When a (101)-oriented Rh$_{3}$Si surface (No. 140) (4.3 Å thick film) is calculated with r2SCAN+SOC, the surface energy σ is 2.1 J/m^2.

When a (10$\bar{1}$0)-oriented ScPtSn surface (No. 186) (7.8 Å thick film) is calculated with r2SCAN+SOC, the surface energy σ is 1.7 J/m^2.